- La2TiVO6 (C2/m): r²SCAN+U E_form -3.45 eV/atom
- Sn3Ir2Te3 (R-3): r2SCAN E_form -0.42 eV/atom